{"compound": "Ga₃AuMg₃", "space_group": "C2/m, No. 12", "method": "DFT-r2SCAN", "spectral extent of optical hyperbolicity [eV]": 0.00, "mean interband ε″ (800–2500 nm)": 41}
{"compound": "SnHfLiS₄", "space_group": "Imma, No. 74", "method": "DFT-r2SCAN", "spectral extent of optical hyperbolicity [eV]": 0.20, "mean interband ε″ (800–2500 nm)": 0.55}
{"compound": "Pt₂Pd₃Mg₄", "space_group": "P3̄m1, No. 164", "method": "DFT-r2SCAN", "spectral extent of optical hyperbolicity [eV]": 0.00, "mean interband ε″ (800–2500 nm)": 39}
{"compound": "In₄Au₄Sr", "space_group": "P4₂/nmc, No. 137", "method": "DFT-r2SCAN", "spectral extent of optical hyperbolicity [eV]": 0.00, "mean interband ε″ (800–2500 nm)": 51}
{"compound": "ZnPtPdLa₂", "space_group": "P2₁/m, No. 11", "method": "DFT-r2SCAN", "spectral extent of optical hyperbolicity [eV]": 0.00, "mean interband ε″ (800–2500 nm)": 40}
{"compound": "FeCo5", "space_group": "Cmmm", "method": "DFT-r2SCAN", "spectral extent of optical hyperbolicity [eV]": 0.00, "mean interband ε″ (800–2500 nm)": 19}
{"compound": "CaZnIn4", "space_group": "Cmcm", "method": "DFT-r2SCAN", "spectral extent of optical hyperbolicity [eV]": 0.00, "mean interband ε″ (800–2500 nm)": 65}
{"compound": "Ca3LaSi8", "space_group": "P-4m2", "method": "DFT-r2SCAN", "spectral extent of optical hyperbolicity [eV]": 0.00, "mean interband ε″ (800–2500 nm)": 34}